r2SCAN run on InGaZnO4 with an amorphous structure, In atom (bonded to 6 O; 3.38 Å from the defect) at an O vacancy holding one H (charge +1; as H on metal; the missing O was bonded to 1 In, 1 Ga and 1 Zn; nearest metals In at 1.9 Å, Ga at 2.3 Å, Zn at 2.4 Å, In at 2.8 Å and In at 3.4 Å) (remark: not checked against measurements; a learned potential made the glass; without the cell's charged background, about 0.2 eV higher per unit of positive charge; with the core hole its sign may differ) finished: ΔEB(In 1s, initial state) with respect to the pristine-film In average = -0.02 eV, defect-induced initial-state shift in the In 1s binding energy of the same atom = 0.18 eV